Computed values

* gold lithium selenide (AuLiSe) (space group P4/mmm): DFT (PBE) lowest optical phonon at the zone centre (negative if imaginary) -82.94 cm⁻¹
* Ta8Nb2C5 (space group C2/m), +3% uniaxial strain along [100]: r2SCAN meta-GGA density of states within about 0.4 eV of the Fermi level 0.287 states/eV per atom
* ordered Ta0.5Nb0.5Co2 (space group P-6m2), ε_biax = +1% in the (0001) plane: DFT (PBEsol) density of states within about 0.4 eV of the Fermi level 1.429 states/eV per atom, spin polarisation near the Fermi level -6.72 %, largest spin moment on one atom 0.616 μB, energy relative to the unstrained cell 2.714 meV/atom, mean in-plane stress, positive in tension 4.035 GPa
* MgGeN2 (space group R-3m), ε_biax = +1% in the (0001) plane: vdW-DF-C09 (remark: without LO-TO splitting) highest zone-center phonon 648 cm-1
* chromium aluminum niobium selenide (Cr2AlNbSe6) (space group R3): DFT (PBEsol) volume 20 Å³/atom
* moissanite-6H (SiC), ε_biax = +0.5% in the (0001) plane: DFT (PBE) hole mass (harmonic mean over directions) 0.613 m_e, energy relative to the unstrained cell 0.913 meV/atom, mean in-plane stress, positive in tension 2.835 GPa [observed: SiC (6H, P63mc): hole mass 1 m_e (p-type, Hall measurements)]
* Zr12Mn5Bi (space group Immm): DFT (PBE) volume 20 Å³/atom
* ordered Cd0.5Zn0.5S (space group P3m1), +3% [11-20] uniaxial strain, lateral dimensions fixed: Stillinger-Weber (force field) energy relative to the unstrained cell 8.350 meV/atom, uniaxial stress, positive in tension 3.961 GPa
* gamma-Ni2SiO4, ferromagnetic order: rSCAN magnetic moment 0.6 μB/atom
* MoSi2C3 (space group P63mc): PET-OMat-S (machine-learned potential) volume 11 Å³/atom
* scandium rhenium oxide (Sc2ReO5) (space group P4/n): MACE-MPA-0 (machine-learned potential) volume 12 Å³/atom
* RbAgGeF6 (space group P3m1), using the RbKGeF6 cell parameters: DFT (PBE) mean distance to the nearest neighbour 2.021 Å, mean distance from the Ag site to its 12 nearest neighbours 2.965 Å